Calculated properties

[DFT-PBEsol] Ni in place of Cu at the Σ = 5 (310) symmetric tilt grain boundary (tilt axis [001]) in θ-CuAl2, one solute per 0.91 nm² of boundary area (remark: not checked against measurements): E_seg,min (from a substitutional site in bulk CuAl2, negative if bound) = -0.04 eV